Calculated properties

Task: estimate the MACE-MPA-0 (machine-learned potential) result for CuZnO2 (P3m1).
Answer: bulk modulus K 128 GPa

Q: What does EAM (force field) give for Co1 W7 (#65)?
A: The bulk modulus K is 264 GPa.

Task: estimate the PBE result for Rh.
Answer: bulk modulus K 253 GPa
Experimentally, it has a bulk modulus of 276 GPa (fcc).

Task: estimate the PET-OMat-S (machine-learned potential) result for Co4 Mo1 Ni2 Ta1 (#38).
Answer: bulk modulus K 228 GPa

Q: What does SevenNet-0 (machine-learned potential) give for In2PSb (P4/mmm)?
A: The bulk modulus K is 62 GPa.

Q: What does LDA give for ordered AlP0.5As0.5 (#115)?
A: The bulk modulus K is 83 GPa.

Task: estimate the SevenNet-0 (machine-learned potential) result for Pb1 Si5 Sn2 (#111) (lattice parameters set to Sn2GeSi5 values).
Answer: bulk modulus K 85 GPa

Q: What does LDA give for TiSi5N8 (I-4)?
A: The bulk modulus K is 249 GPa.